w-BN, Si dopant on a B site (Si_B), 1 in 18 | PBE+D3(BJ)+U | calculated maximum gap around the Fermi energy: 4.635 eV | calculated highest occupied to lowest unoccupied eigenvalue gap: 0.000 eV [observed: undoped BN (phase not stated): band gap 6.4 eV (300 K, indirect)]
NaAg3Li4S4 (P-43m), Pb substituting for Li (site 1 of 2), 12.5% Pb | DFT (PBE) | calculated maximum gap around the Fermi energy: 0.953 eV | calculated highest occupied to lowest unoccupied eigenvalue gap: 0.000 eV
trigonal BaO6Sb2 (P-31m, trigonal) | HSE06@PBE | calculated maximum gap around the Fermi energy: 4.735 eV | calculated highest occupied to lowest unoccupied eigenvalue gap: 4.735 eV
4H-CSi, P dopant on a C site (P_C) (site 2 of 2), 1 in 16 | DFT-LDA | calculated maximum gap around the Fermi energy: 0.988 eV | calculated highest occupied to lowest unoccupied eigenvalue gap: 0.000 eV [observed: undoped CSi (4H, P63mc): band gap 3.25 eV (indirect)]
rocksalt MgS (Fm-3m, cubic) | PBE+D3 | calculated maximum gap around the Fermi energy: 2.657 eV | calculated highest occupied to lowest unoccupied eigenvalue gap: 2.657 eV
monoclinic GaInO3 (Cm, monoclinic), neutral Ga on the In site (Ga_In) (6-fold site), 30-atom cell | DFT (PBEsol) | calculated maximum gap around the Fermi energy: 1.256 eV | calculated highest occupied to lowest unoccupied eigenvalue gap: 1.256 eV [observed: undoped GaInO3 (β-Ga2O3 type, C2/m): band gap 3.3 eV (approximate)]
ReO3-type O3W, neutral H interstitial defect (H_i), 32-atom cell | DFT (PBEsol) | calculated maximum gap around the Fermi energy: 0.237 eV | calculated highest occupied to lowest unoccupied eigenvalue gap: 0.000 eV [observed: undoped O3W (P21/c): band gap 2.7 eV]
monoclinic NbO5Ta (Pm, monoclinic) | HSE06@PBE | calculated maximum gap around the Fermi energy: 3.650 eV | calculated highest occupied to lowest unoccupied eigenvalue gap: 3.650 eV